{"formula": "trigonal PtAcGeO₆", "sg": "P312, #149", "xc": "r²SCAN", "5d orbital population per Pt atom (occupied states)": 7.3, "centre of gravity of the occupied Pt 5d states with respect to the Fermi energy [eV]": -4.31, "6d orbital population per Ac atom (occupied states)": 0.9, "centre of gravity of the occupied Ac 6d states with respect to the Fermi energy [eV]": -3.45, "5f orbital population per Ac atom (occupied states)": 0.4, "centre of gravity of the occupied Ac 5f states with respect to the Fermi energy [eV]": -2.90}
{"formula": "orthorhombic K₃Al₂As₃O₁₂", "sg": "Pna2₁, #33", "xc": "r²SCAN", "4p orbital population per As atom (occupied states)": 1.2, "arsenic 4p band centre (filled states only, valence band top at zero) [eV]": -4.75, "2p orbital population per O atom (occupied states)": 5.1, "oxygen 2p band centre (filled states only, valence band top at zero) [eV]": -2.46}